Simulation summary

Na$_{4}$OBr$_{2}$ [I4/mmm], neutral vacancy on the bromine sublattice ($\mathrm{V_{Br}}$), Br-rich conditions by r2SCAN -> E$_{f}$ 4.32 eV
nickel metavanadate [C2/c], neutral vacancy on the vanadium sublattice ($\mathrm{v_{V}}$), V-rich conditions by r2SCAN+U -> E$_{f}$ 10.93 eV
BaGdAgTe3 [Cmcm], neutral Gd vacancy, Gd-rich by r2SCAN -> E$_{f}$ 6.15 eV
La$_{4}$Ti$_{5}$Si$_{4}$O$_{22}$ [C2/m], neutral vacancy on the oxygen sublattice ($\mathrm{V_{O}}$), O-rich conditions by r2SCAN+U -> E$_{f}$ 5.72 eV
Y$_{2}$IrGe$_{2}$ [C2/m], neutral vacancy on the yttrium sublattice ($\mathrm{V_{Y}}$), Y-rich conditions by HSE06 -> E$_{f}$ 3.80 eV
Fe9Al15O32 [C2/m], neutral Al vacancy, Al-rich by r2SCAN -> E$_{f}$ 3.72 eV
BaAu$_{3}$Ga$_{2}$ [Cmcm], neutral vacancy on the gallium sublattice ($\mathrm{V_{Ga}}$), Ga-rich conditions by r2SCAN -> E$_{f}$ 1.00 eV
Mg$_{3}$CdSe$_{4}$ [I$\bar{4}$2m], neutral vacancy on the cadmium sublattice ($\mathrm{V_{Cd}}$), Cd-rich conditions by r2SCAN+rVV10 -> E$_{f}$ 4.45 eV
Zr5TaC6 [C2/m], neutral C vacancy, C-rich by r2SCAN -> E$_{f}$ 1.12 eV
spinel ZnFeCrO$_{4}$ [Imma], neutral vacancy on the oxygen sublattice ($\mathrm{V_{O}}$), O-rich conditions by r2SCAN+U -> E$_{f}$ 4.82 eV
ScGaO$_{3}$ [C2/m], neutral vacancy on the oxygen sublattice ($\mathrm{V_{O}}$), O-rich conditions by HSE06 -> E$_{f}$ 4.67 eV
Sr2GeSe4 [Ama2], neutral Se vacancy, Se-rich by r2SCAN+rVV10 -> E$_{f}$ 1.83 eV
Li2GeO3 [Cmc21], neutral O vacancy, O-rich by HSE06 -> E$_{f}$ 3.71 eV
Ti$_{3}$VC$_{4}$ [Cmmm], neutral vacancy on the carbon sublattice ($\mathrm{v_{C}}$), C-rich conditions by r2SCAN -> E$_{f}$ -0.05 eV
La$_{2}$Pt$_{3}$Si [Pmc2$_{1}$], neutral vacancy on the lanthanum sublattice ($\mathrm{V_{La}}$), La-rich conditions by r2SCAN -> E$_{f}$ 4.04 eV
AgIrS$_{2}$ [P2$_{1}$/m], neutral vacancy on the silver sublattice ($\mathrm{V_{Ag}}$), Ag-rich conditions by r2SCAN -> E$_{f}$ 0.84 eV